With SCAN, we obtain for Cs3RbPd2Te4 (space group C2) (remark: doubtful: it includes the strain energy of another functional's geometry) an energy of mixing from Cs2PdTe2 and Rb2PdTe2 in the Immm structure of 3.413 meV/atom.